Cs₂Co₃ScF₁₂ [P1̄] by r2SCAN+U => quadrupole coupling size (Sc) 10.2 MHz, highest NQR line (Sc) 2.15 MHz
ScNiGe₂ [Immm] by r2SCAN => electrons per atom (filled shells, Ge 4p) 3.0, band centre from the Fermi level (filled shells, Ge 4p) -3.81 eV
ScZn3P3 [P63/mmc] by r2SCAN + SOC => valence spin splitting 0.00 meV, valence spin splitting coefficient α 0.00 eV Å, conduction spin splitting 0.00 meV, conduction spin splitting coefficient α 0.00 eV Å
BaLaAg₂ [P4/mmm] by r2SCAN => resistivity times mean free path along worst axis 14.9 ×10⁻¹⁶ Ω m²